DFT results

* electron-induced dipolar dissociation of gaseous C2F5Br into CF2Br⁺ and CF3⁻, parent molecule: bromopentafluoroethane: ωB97M-V//ωB97X-D3(BJ) (remark: not checked against measurements) thermodynamic energy threshold E_thr at 0 K 10.42 eV
* gas-phase ion-pair formation e⁻ + Te(OH)(OEt) → Te(OH)⁻ + OEt⁺ (rearranged) + e⁻: PBE0-D3(BJ)//ωB97X-D3(BJ) (remark: not checked against measurements) thermodynamic energy threshold E_thr at 0 K 6.86 eV
* dissociative ionization of gaseous FeCl(CO)2 by electron impact to give FeCl(CO) + CO⁺ + 2 e⁻: ωB97M-V//ωB97X-D3(BJ) (remark: not checked against measurements; a ground state's spin is unsure) thermodynamic energy threshold E_thr at 0 K 14.97 eV
* the gas-phase dissociative ionization e⁻ + GaH2Br → GaHBr + H⁺ + 2 e⁻: PBE0-D3(BJ)//ωB97X-D3(BJ) (remark: not checked against measurements) thermodynamic energy threshold E_thr at 0 K 16.78 eV
* gas-phase dissociative ionization e⁻ + GeH2(py) → GeH2⁺ (as loosely held pieces) + pyridine + 2 e⁻, py: pyridine: CCSD(T)//ωB97X-D3(BJ) (remark: not checked against measurements) thermodynamic energy threshold E_thr at 0 K 9.95 eV
* dissociative electron ionisation of an isolated PtOCl2 molecule giving neutral PtCl2, O⁺ and 2 outgoing electrons: r2SCAN-D4//ωB97X-D3(BJ) (remark: not checked against measurements; a ground state's spin is unsure) thermodynamic energy threshold E_thr at 0 K 16.62 eV
* gas-phase dissociative ionization e⁻ + SiH2Me → SiH2⁺ + CH3 + 2 e⁻: CCSD(T)//ωB97X-D3(BJ) (remark: not checked against measurements) thermodynamic energy threshold E_thr at 0 K 11.83 eV
* gas-phase dissociative ionization e⁻ + tBuI → tBu + I⁺ + 2 e⁻, parent molecule: tert-butyl iodide: ωB97M-V//ωB97X-D3(BJ) thermodynamic energy threshold E_thr at 0 K 12.54 eV
* gas-phase dissociative ionization e⁻ + AlCl(OtBu) → Al(OtBu)⁺ + Cl + 2 e⁻: B2GP-PLYP-D3(BJ)//ωB97X-D3(BJ) (remark: not checked against measurements) thermodynamic energy threshold E_thr at 0 K 11.37 eV
* gas-phase dissociative ionization e⁻ + MoCp2(OH)2 → MoCp(OH)2⁺ + Cp + 2 e⁻: r2SCAN-D4//ωB97X-D3(BJ) (remark: not checked against measurements; a ground state's spin is unsure) thermodynamic energy threshold E_thr at 0 K 8.60 eV
* electron-impact dissociative attachment of ReS3 gas forming ReS2 and S⁻: r2SCAN-D4//ωB97X-D3(BJ) (remark: not checked against measurements) thermodynamic energy threshold E_thr at 0 K 3.02 eV
* H-loss channel forming GeF3⁻ in DEA to gaseous GeHF3: r2SCAN-D4//ωB97X-D3(BJ) (remark: not checked against measurements) thermodynamic energy threshold E_thr at 0 K -0.15 eV
* polar dissociation of an isolated IrF2Cl2 molecule to IrFCl2⁺ and F⁻ by electron impact: B2GP-PLYP-D3(BJ)//ωB97X-D3(BJ) (remark: not checked against measurements; a ground state's spin is unsure) thermodynamic energy threshold E_thr at 0 K 9.62 eV
* the gas-phase ion-pair formation e⁻ + SiH2Br → SiH2⁺ + Br⁻ + e⁻: CCSD(T)//ωB97X-D3(BJ) (remark: not checked against measurements) thermodynamic energy threshold E_thr at 0 K 8.77 eV
* gas-phase dissociative electron attachment e⁻ + InMe(SMe) → InMe + SMe⁻: PBE0-D3(BJ)//ωB97X-D3(BJ) (remark: not checked against measurements) thermodynamic energy threshold E_thr at 0 K -0.07 eV
* gas-phase dissociative electron attachment e⁻ + (CF3)2C=CH2 → CF3CCH2 + CF3⁻, parent molecule: hexafluoroisobutene: r2SCAN-D4//ωB97X-D3(BJ) (remark: not checked against measurements) thermodynamic energy threshold E_thr at 0 K 2.65 eV